Computed values

compound  symmetry  system  functional  result
kesterite Ag2ZnGeS4  I-4  -  HSE06  lattice thermal conductivity in its best direction at 300 K by the Boltzmann equation in HSE06 1.15 W/(m K)
spinel Sn₃N₄  Fd3̄m  -  HSE06  lattice thermal conductivity in its best direction at 300 K by the Boltzmann equation in HSE06 45.16 W/(m K)
InZnAsSe  Pmn2₁  temperature: 300, grain: 20  HSE06  lattice thermal conductivity in its best direction at 300 K by the Boltzmann equation in HSE06 10.45 W/(m K); mean lattice thermal conductivity with one isotope of each element at 300 K by the Boltzmann equation in HSE06 10.33 W/(m K); share of the heat-carrying phonons' scattering that is by four-phonon collisions at 300 K by the Boltzmann equation in HSE06 11.9 %; free path beyond which half of the heat is carried at 300 K by the Boltzmann equation in HSE06 159.1 nm; lattice thermal conductivity along a at 300 K by the Boltzmann equation in HSE06 10.45 W/(m K); lattice thermal conductivity along b at 300 K by the Boltzmann equation in HSE06 10.34 W/(m K)
GaZnAgS₃  Cm  -  HSE06  lattice thermal conductivity in its best direction at 300 K by the Boltzmann equation in HSE06 4.69 W/(m K)